| Crystal | Case | Functional | Remark | Result |
|---|---|---|---|---|
| gas-phase reaction Al(C2H5)2I → Al(C2H5)(CH2)I + CH3 | - | a collision-limit estimate on r2SCAN-D4//PBE0-D3(BJ) with Lindemann falloff | not checked against measurements | log10 of an upper bound on the rate constant in s⁻¹ at 300 °C, in 100 Pa of N2 -9.2 |
| monolayer MoS2, with one top S in 16 missing | etch step O3(g) → O (on 3 Mo) + O2 (near the surface, with no covalent bond to it) (O3 breaking its O-O bond), surface unit cell of 1.40 nm² | r2SCAN+rVV10 | not checked against measurements | E(product) − E(separated reactants) -6.29 eV |
| the reaction SiBrI2* → SiBrI* + I* on Si-terminated NbSi2(10-12) | - | harmonic transition-state theory on r2SCAN+rVV10//rev-vdW-DF2 | the same calculation in rev-vdW-DF2 missed its lab check on barriers | log10 of the rate constant of the forward reaction in s⁻¹ at 200 °C 11.8; log10 of the rate constant of the forward reaction in s⁻¹ at 300 °C 11.9; log10 of the rate constant of the forward reaction in s⁻¹ at 400 °C 12.0; 300 °C reverse rate constant per site at unit coverages, log10(k/s⁻¹) 6.2 |
| Pca21-phase Hf0.5Zr0.5O2 doped with 6.25% Y and 6.25% Gd (cation-site basis) and containing 3.12% compensating O vacancies (O-site basis) | zero stress, single Hf14Zr14Y2Gd2O62 SQS, single domain, axis 1 ∥ long axis, axis 3 ∥ P (fluorite reference) | HSE06 | not checked against measurements | elastic stiffness constant C44 76 GPa; elastic stiffness constant C55 59 GPa; elastic stiffness constant C66 97 GPa |
| amorphous InGaZnO4 | O atom (bonded to 3 In and 1 Ga; 2.62 Å from the defect) at an O vacancy (charge 0; the missing O was bonded to 2 In and 1 Zn; nearest metals Zn at 1.7 Å, In at 1.8 Å, In at 2.2 Å, Zn at 2.7 Å and Zn at 3.1 Å) | r²SCAN | such values missed their lab check; a learned potential made the glass | ¹⁷O quadrupolar coupling constant C_Q -1.52 MHz; quadrupolar asymmetry parameter ηQ 0.62 |
| S at the fcc Cu Σ7 (321)[-111] symmetric tilt GB | one solute per 0.96 nm² of boundary area | r²SCAN | not checked against measurements | solute energy at the fracture surface, left in place after cleavage, relative to substitutional solution in bulk Cu (negative = segregates) -2.56 eV |
| HF-induced splitting of Sc(OH)F(H2O)-OSc(OH)2(H2O) (Sc2O3 model cluster) at its Sc–O bond under aqueous conditions | 3 additional explicit water molecules, 1 M etchant, alternative to the lowest pathway found, incoming group binds to the metal first | ωB97M-V/C-PCM//B3LYP-D4 | this method missed its lab check; the metal has fewer neighbors than in many solids, so may react far more easily than its film; the metal may hold too few waters; ωB97M-V's barriers on metals are below measured ones; forms with a further bridge, which can be much lower, were left out | activation free energy at 25 °C (largest rise from the reactants or any earlier minimum) 58.4 kJ mol⁻¹ |
| gas-phase dissociative ionization e⁻ + Ta(NtBu)H3 → TaH3⁺ + NtBu + 2 e⁻ | - | r2SCAN-D4//ωB97X-D3(BJ) | not checked against measurements | 0 K thermochemical threshold energy 14.31 eV |
| Mo substituting for Si at the coincidence interface of tetragonal MoSi2(110) with bcc Ta(110) | 1.06 nm² per antisite atom, 3:7 coincidence of surface unit cells, 24.7° in-plane rotation, strain in Ta of 1.4% and -3.1% | PBEsol | not checked against measurements; an idealized interface, with no sites tried inside the Ta | energy change on moving the solute from a substitutional site in bulk MoSi2 to the most stable segregation site -2.15 eV |
| Si(100)-(2×1), with one F on each dimer atom | etch step (*Ge)2(*GeF)SiF + HF(g) → (*Ge)(*GeF)SiF2 + *GeH (HF breaking the Si-Ge back bond; Ge in place of three of the site's Si neighbours), 1.18 nm² cell | HSE06-D3(BJ)//r2SCAN+rVV10 with a ωB97M-V cluster correction | not checked against measurements | reactant adsorption energy (negative if bound) -0.34 eV; E(product) − E(separated reactants) -0.64 eV |
| near-interfacial oxygen vacancy in the SiO2/Si(110) system | a-SiO2 side, 0.6 Å from interface 2, site with 2 Si nearest neighbors | HSE06 | one site in one model; one charge is only metastable; not converged with the cell's size; this method missed its lab check | (+2/+1) charge transition level above the Si VBM -0.04 eV; EC − Et (+2/+1, Si) 1.16 eV; (+2/+1) charge transition level above the VBM of amorphous SiO2 3.56 eV; EC − Et (+2/+1, a-SiO2) 3.91 eV; (+2/0) charge transition level above the Si VBM -1.29 eV; EC − Et (+2/0, Si) 2.42 eV |
| aqueous cleavage of the Ge-Ge bond of Ge(GeH3)(OH)2-GeH3 (a cluster model of germanium) by two HF | 1 M pre-complexed etchant, +3 explicit H2O, associative route | PBE0-D3(BJ)/SMD//B3LYP-D4 | this method missed its lab check | G(reactant complex) − G(separated reactants) at 25 °C 16.0 kJ mol⁻¹; ΔG(INT) vs. separated reactants (adduct, 25 °C) 52.1 kJ mol⁻¹; ΔG(25 °C) for separated reactants → TS2 (3 H transfers accompanying Ge–Ge cleavage) 145.1 kJ mol⁻¹; product-complex free energy at 25 °C, referenced to the free reactants 10.4 kJ mol⁻¹ |
| gaseous InCl(OH) | name: chloro(hydroxo)indium | ωB97M-V//ωB97X-D3(BJ) | not checked against measurements | first vertical ionization energy 8.90 eV; adiabatic ionization energy 7.90 eV; vertical electron affinity EA_v 2.31 eV; adiabatic EA 2.94 eV; vertical detachment energy (VDE) of the anion 3.42 eV |
| methylated a-SiO2 (SiOCH model) with 2.8 Si-CH3 and 1.4 OH per nm² | reaction [C2H2O2]H* + RuO4 → [C2H2O2]ORuO2(OH)* at a full inhibitor layer of acetic acid (bound by AcOH + OH* → C2H3O2* + H2O; 0.7 per nm²), at a gas pressure of 10 Pa, in a 1.45 nm² simulation cell | transition-state theory on HSE06-D3(BJ)//r2SCAN+rVV10 | not checked against measurements; its electronic state is in doubt; one patch of a glass that a learned potential made; the product can fall back, so it assumes a further step that takes 1 s; the slab may have a lower form; with estimated vibrations | log10 of the net rate per site in s⁻¹ at 150 °C, for this reaction in the absence of competing ones -8.7; log10 of the net rate per site in s⁻¹ at 250 °C, for this reaction in the absence of competing ones -7.0; log10 of the net rate per site in s⁻¹ at 350 °C, for this reaction in the absence of competing ones -5.9 |
| gas-phase dissociative ionization e⁻ + AlHEt → AlEt + H⁺ + 2 e⁻ | - | ωB97M-V//ωB97X-D3(BJ) | not checked against measurements | 0 K thermochemical threshold energy 15.34 eV |
| H–N bond cleavage in adsorbed NH, leaving H* and N*, on RuAl(100) with Al termination | - | rev-vdW-DF2 | this method missed its lab check | Ea from the adsorbed reactant 1.58 eV |
| an isolated pair of neutral N and Tl atoms | lowest electronic state found, classical scattering by the repulsive part of the potential, by centre-of-mass energy | scalar-relativistic ωB97M-V | not checked against measurements | diffusion cross section at 100 eV 3.05 Å²; diffusion cross section at 300 eV 1.84 Å²; diffusion cross section at 1000 eV 0.941 Å²; diffusion cross section at 3000 eV 0.447 Å² |
| a-InGaZnO (In:Ga:Zn = 1:3:2) | Ga atom (with a share of the trapped electrons; neighbours O at 1.88, 1.90 and 1.98 Å; nearest metal Ga at 2.57 Å; 1.41 Å from the defect) at an O vacancy (charge 0; the missing O was bonded to 3 Ga; nearest metals Ga at 1.4 Å, Ga at 1.7 Å, Ga at 1.9 Å, Zn at 3.5 Å and Zn at 3.5 Å) | r²SCAN | not checked against measurements; a learned potential made the glass; with the core hole its sign may differ | initial-state Ga 1s core-level binding energy shift relative to the Ga average in the defect-free film 0.36 eV; ΔEB(Ga 1s, initial state) with respect to the same site in the defect-free cell 0.27 eV |
| gaseous RuCp(allyl) | name: (allyl)(cyclopentadienyl)ruthenium | ωB97M-V//ωB97X-D3(BJ) | - | Ru 4d AO contribution to the excess-electron MO (optimized anion) 53 %; C 2p AO contribution to the excess-electron MO (optimized anion) 34 %; Ru 5s AO contribution to the excess-electron MO (optimized anion) 6 %; RMS orbital radius of the additional electron in the relaxed negative ion 1.9 angstrom |
| first transition state in the aqueous cleavage of the Si-O bond of Si(OH)-O at a bridgehead of the cage Si(OSiH2O)3SiH (a cluster model of SiO2) by water | 3 further explicit waters, in pure water, associative path; at this point: Si-O forms | ωB97M-V/SMD//B3LYP-D4 | - | Wiberg bond order (WBO) of the silicon–oxygen bond to the leaving group 0.65; IAO partial charge of the central Si 1.88 e; leaving O atom charge (IAO) -1.00 e; Wiberg bond index of the forming Si–O bond 0.27 |
| antipolar orthorhombic Pbca HfO2 with a strontium cation fraction of 3.12% and a compensating oxygen-vacancy concentration of 1.56% of O sites | polar-phase (111) in-plane lattice, ε∥ = -2%, this phase in its lowest-energy epitaxial orientation, single quasirandom Hf31SrO63 supercell | HSE06 on r2SCAN+rVV10 geometries | not checked against measurements | calculated band-gap energy (counting any defect levels) 5.7 eV |
| a-InGaZnO (In:Ga:Zn = 3:1:2) | In atom (bonded to 6 O at 2.09 to 2.26 Å), defect-free, melt-quenched sample 2 | LAK on r2SCAN geometries | such values missed their lab check, which had only other elements; a learned potential made the glass; the sign means little, as η is near 1 | C_Q(¹¹⁵In) 121 MHz |
| vacuum-separated Hf0.5Zr0.5O2 (011) slab containing 7 cation planes and constructed from the antipolar orthorhombic structure (space group Pbca) | Miller indices referred to a 10.0 × 5.2 × 5.1 Å cell, alternating Hf and Zr planes, clean surface | r2SCAN+rVV10 | not checked against measurements | ⟨M–O⟩ bond length of 2-coordinated O at the higher-vacuum-level termination 2.00 angstrom; mean Bader charge on O atoms coordinated to 2 cations on the higher-vacuum-level face -1.26 e; ⟨M–O⟩ bond length of 3-coordinated O at the higher-vacuum-level termination 2.14 angstrom; mean Bader charge on O atoms coordinated to 3 cations on the higher-vacuum-level face -1.32 e |
| neutral Co atom interacting with a neutral Ba atom in vacuum | lowest unrestricted SCF solution located | scalar-relativistic r2SCAN | - | difference between the numbers of majority- and minority-spin electrons at 0.8 Å 1; difference between the numbers of majority- and minority-spin electrons at 0.9 Å 1; difference between the numbers of majority- and minority-spin electrons at 1 Å 1; difference between the numbers of majority- and minority-spin electrons at 1.1 Å 1; difference between the numbers of majority- and minority-spin electrons at 1.2 Å 1; difference between the numbers of majority- and minority-spin electrons at 1.3 Å 1 |